First-principles data

Within r2SCAN+rVV10, the reaction C=C + HCl → C(Cl)-CH of one molecule with one C=C bond in amorphous hydrogenated carbon (a-C:H) containing 36 at.% hydrogen (C₉₆H₅₄ model) (at one 1.34 Å bond picked for a low transition state, with the attacked C bonded to 3 C, and the double bond's other C to 1 H and 2 C at angles of 119° and 126° to the bond, with the molecule beside it, before it reacts) (remark: the glass is a bond-switching model) is found to have a distance from the attacked C to the double bond's other C of 1.35 Å, a distance from the attacked C to the molecule's Cl of 3.22 Å, a distance from the molecule's Cl to the transferred H of 1.33 Å and a distance from the double bond's other C to the transferred H of 1.85 Å.